Computed values

compound, space group, case, method, remark, result
tetragonal Hf3ZrO8, P-4m2, -, DFT (PBEsol), -, cell volume per atom 10.9 Å³ per atom
triclinic B4N2AsP, P1, -, GFN1-xTB (tight binding), -, cell volume per atom 10.2 Å³ per atom
calcite-type strontium carbonate, -, +1.5% uniaxial strain along [1-100], DFT (PBEsol), -, strain energy 0.537 meV/atom; uniaxial tensile stress (negative in compression) 0.880 GPa
WVSe2Te2, -, "sheet, +6% uniaxial strain along a shortest lattice vector", r2SCAN+rVV10, -, theoretical E_gap 0.00 eV
monoclinic Hg11Ga4P4Cl16, C2/m, -1% uniaxial strain along [001], PET-OMAD-S (machine-learned potential), -, strain energy 0.247 meV/atom; uniaxial tensile stress (negative in compression) -0.233 GPa
GeSi3O8, C2, +1.2% biaxial strain in the (001) plane, SCAN, -, electron band mass 0.59 m_e
rhombohedral TiTaCAl, R3m, on the lattice of TiTaCSi, RPBE, -, theoretical E_gap 0.00 eV
tetragonal NiAg2Cu4, I4mm, -, EAM (force field), doubtful: it relaxed to a cell whose proportions differ from the given one's by over 8%, minimum optical phonon frequency ω_min at the Γ point (imaginary modes negative) 63.27 cm⁻¹
monoclinic Li2TaNbO6, C2, +0.5% uniaxial strain along [010], DFT (PBE), -, maximum first-shell Nb–neighbour separation r_max 2.075 Å; strain averaged over the two transverse directions -0.034 %
monoclinic BaPCl, Cc, -3% biaxial strain in the (001) plane, GLLB-SC, -, theoretical E_gap 1.81 eV
AuGaSSe, Cm, -, r2SCAN+D3(BJ), doubtful: it includes the strain energy of another functional's geometry, formation energy from the elements -0.16 eV per atom
monoclinic ZrNbRu2Si2, Pm, at 4 GPa, vdW-DF-C09, -, N(E) within ~0.4 eV of E_F 0.616 states/eV per atom